Task: estimate the HSE06 ΔSCF on r2SCAN+rVV10 geometries result for a C atom (in a molecule with no bond to the surface; bonded to 3 H and C; one of 4 alike) of intact adsorbed SiH2(NEt2)2 on non-crystalline SiO2 carrying 4.1 Si-CH3 terminations per nm² of surface (0.69 nm⁻² coverage) (remark: its lab check passed, but had no case like this; one small patch, and a learned potential made the glass).
Answer: core-level C 1s binding energy (from the vacuum level of the adsorbate-free surface, calibrated to one measured line) 289.11 eV